Co4Ni5 [I4/mmm, No. 139] / r2SCAN meta-GGA / volume 11 Å³/atom
Cr3WCu4Al4 [I4mm, No. 107] / r2SCAN meta-GGA / calculated band gap 0.0 eV
ScSbNi2O6 [R3, No. 146], biaxially strained by -1% in the (11-20) plane / r2SCAN meta-GGA (remark: not the ground state) / calculated band gap 2.3 eV
SrCoF6 [R-3m, No. 166], +0.75% [1-100] uniaxial strain / PET-OMat-S (machine-learned potential) / volume 13 Å³/atom